DFT results

r²SCAN run on YCu4Zn2 (I4/mmm) finished: ΔEf = -0.24 eV atom⁻¹